substitutional F at the O site in a-InGaZnO with In:Ga:Zn = 1:4:1, relative to half a molecule each of F2 and O2, electron chemical potential at the CBM, O site originally bonded to Ga at 1.83, 1.87 and 1.97 Å
functional: HSE06 (relaxed in HSE06)
remark: a learned potential made the glass; not checked against measurements; one site in one model; the ion has left its site, so it's more like an interstitial near a neutral vacancy
formation energy in charge state -1: 0.73 eV

Al(CH2CHCH2) on the mixed aluminum/rhodium-terminated RhAl (110) surface
functional: rev-vdW-DF2
remark: this method missed its lab check
formation energy referenced to solid Al and gas-phase CH4 and H2: 1.63 eV

interstitial fluorine in amorphous gallium zinc oxide (Ga:Zn = 5:1), site occupied as fluoride at defect charge -1, F shared by two Ga cations 2.08 and 2.13 Å away, electron chemical potential at the CBM, ½F2 reference state
functional: HSE06 (relaxed in HSE06)
remark: a learned potential made the glass; not checked against measurements; one site in one model
formation energy in charge state -1: -3.94 eV

Ti(CH3)(NH3)Cl3 on the mixed nitrogen/titanium-terminated TiN (100) surface
functional: r2SCAN+rVV10//rev-vdW-DF2
remark: the same calculation in rev-vdW-DF2 missed its lab check
E_form (ref. Ti(s), CH4(g), HCl(g), NH3(g), H2(g)): -8.04 eV

CH adsorbed on Rh(211) precovered with 16.9 O per nm², 1.07 nm² cell
functional: r2SCAN+rVV10//rev-vdW-DF2
remark: the same calculation in rev-vdW-DF2 missed its lab check on clean surfaces; the surface itself rearranges; an adsorbed state may be short-lived; the layer has a lower arrangement that the search missed; may include a further rebuilding of the surface; the layer is metastable; the slab's lower magnetic state isn't used
formation energy (reference species: CH4(g), H2(g)): 1.06 eV
change in E_ads with respect to the pristine surface (positive = less strongly bound): 0.56 eV

interstitial H near the interface of amorphous Al2O3 on amorphous InGaZn4O7, 0.8 Å into the amorphous Al2O3 from interface 1, bonded to 1 O at charge +1, bonded to 1 Ga at charge -1, Fermi level at the VBM of amorphous InGaZn4O7, against H2 molecules
functional: hybrid DFT (HSE06)
remark: one site in one model; includes a wider rearrangement of the stack; not checked against measurements
defect formation energy in charge state -1: 3.35 eV

CH2CNC/Ir(111)
functional: rev-vdW-DF2
remark: this method missed its lab check
ΔEf (vs. CH4(g), NH3(g), H2(g)): 4.14 eV

Mo((CH3)3CN)2(HN(CH3)2)N adsorbed on Mo/N-terminated β-Mo2N(001)
functional: optB88-vdW//rev-vdW-DF2
remark: the same calculation in rev-vdW-DF2 missed its lab check; the program warned about an electronic state
energy of formation from Mo(s), CH4(g), NH3(g) and H2(g): 4.12 eV

CHOH adsorbed on Si-terminated ZrSi2(021) (axes c < a < b)
functional: rev-vdW-DF2
remark: this method missed its lab check
ΔEf (vs. CH4(g), H2O(g), H2(g)): 1.28 eV

PO adsorbed on Si-terminated Mo3Si(110)
functional: rev-vdW-DF2
remark: this method missed its lab check
ΔEf (vs. H2O(g), PH3(g), H2(g)): -1.22 eV

Ru(CO) adsorbed on Ru(10-15)
functional: rev-vdW-DF2
remark: this method missed its lab check
energy of formation from Ru(s), CH4(g), H2O(g) and H2(g): 1.06 eV

interstitial fluorine in amorphous indium zinc oxide (In:Zn = 2:1), site of a threefold-coordinated fluoride anion at charge -1, F bound to Zn at 1.99 and 2.17 Å and In at 2.55 Å, EF at the bottom of the conduction band, ½F2 reference
functional: hybrid DFT (HSE06)
remark: a learned potential made the glass; not checked against measurements; one site in one model
formation energy in charge state -1: -2.84 eV

Al(hfac) adsorbed on Al-terminated θ-CuAl2(001), hfac: hexafluoroacetylacetonate
functional: rev-vdW-DF2
remark: this method missed its lab check
E_form (ref. Al(s), H2O(g), CH4(g), HF(g), H2(g)): 6.97 eV

SiClCH3 on Si-terminated HfSi(210) (b < c < a setting)
functional: r2SCAN+rVV10//rev-vdW-DF2
remark: the same calculation in rev-vdW-DF2 missed its lab check; some starts fell apart, so it may be short-lived
energy of formation from CH4(g), SiH4(g), HCl(g) and H2(g): -1.63 eV

Al(Me-amd)I adsorbed on Al/Sc-terminated Al3Sc(111), Me-amd: N,N'-dimethylacetamidinate
functional: RPBE//rev-vdW-DF2
remark: the same calculation in rev-vdW-DF2 missed its lab check
E_form (ref. Al(s), CH4(g), NH3(g), HI(g), H2(g)): 2.93 eV

SiF(CH3)2/Pt(111)
functional: optB88-vdW//rev-vdW-DF2
remark: the same calculation in rev-vdW-DF2 missed its lab check
energy of formation from CH4(g), SiH4(g), HF(g) and H2(g): -2.50 eV

interstitial F in amorphous In-Ga oxide (In:Ga = 1:1), mean over 3 sites with 2 Ga around the defect's anion, Fermi level at the conduction band minimum, against ½F2
functional: hybrid DFT (HSE06)
remark: a learned potential made the glass; not checked against measurements
formation energy in charge state -1: -2.90 eV

Ti(N(CH3)2)/Ti5Si3(0001) (Si/Ti termination)
functional: rev-vdW-DF2
remark: this method missed its lab check; the program warned about an electronic state
energy of formation from Ti(s), CH4(g), NH3(g) and H2(g): 0.24 eV

a-Al2O3/a-InGa3Zn2O8 interface with a nearby oxygen vacancy, 0.4 Å into the amorphous Al2O3 from interface 2, at a site bonded to 2 Al + 1 Ga + 1 In, Fermi level at the VBM of amorphous InGa3Zn2O8, against O2 molecules
functional: HISS
remark: one site in one model; not checked against measurements
defect formation energy in charge state +1: 2.43 eV

substitutional N at the O site in a-InGaZnO with In:Ga:Zn = 3:1:1, site: O, original neighbors: Zn 1.96 Å, Zn 2.06 Å, In 2.08 Å, Zn 2.14 Å, Fermi level: CBM, reference states: ½N2 and ½O2
functional: HISS
remark: a learned potential made the glass; not checked against measurements, and a related check on crystals missed; one site in one model
formation energy in charge state +1: 5.37 eV
formation energy in charge state -1: 4.00 eV

interstitial O in amorphous Ga2O3, at a site where it rests at charge 0 as a peroxide ion, with O bonded to Ga at 1.95 Å, Ga at 2.10 Å, and O bonded to Ga at 1.93 Å, Ga at 2.01 Å, Fermi level at the conduction band minimum, against ½O2
functional: HISS
remark: a learned potential made the glass; not checked against measurements, and a related check on crystals missed; one site in one model
formation energy in charge state 0: 0.83 eV
formation energy in charge state -2: -3.31 eV

interstitial Cl in a non-crystalline In-Ga-Zn mixed oxide (In:Ga:Zn = 2:3:1 by moles of metal), at a site where it rests at charge -1 as a chloride ion, with Cl bonded to In at 2.45 Å, Ga at 2.68 Å, In at 2.89 Å, Fermi level at the conduction band minimum, against ½Cl2
functional: hybrid DFT (HSE06)
remark: a learned potential made the glass; not checked against measurements; one site in one model; includes a lasting rearrangement of the glass
formation energy in charge state -1: -0.18 eV

O_i in low-density a-InGaZnO4 (ρ = 5.24 g/cm³), at a site where it rests at charge 0 as a peroxide ion, with O bonded to Ga at 1.93 Å, Zn at 2.25 Å, In at 2.48 Å, and O bonded to Zn at 2.11 Å, In at 2.15 Å, Zn at 2.38 Å, Fermi level at the conduction band minimum, against ½O2
functional: HSE06 (relaxed in HSE06)
remark: a learned potential made the glass; not checked against measurements, and a related check on crystals missed; one site in one model; a lower form of another sort isn't counted
formation energy in charge state -1: -0.14 eV

cyclo[CH2CH2CH2CHCHCH] adsorbed on Ru/Si-terminated CsCl-type RuSi(110)
functional: r2SCAN+rVV10//rev-vdW-DF2
remark: the same calculation in rev-vdW-DF2 missed its lab check
formation energy (reference species: CH4(g), H2(g)): 5.52 eV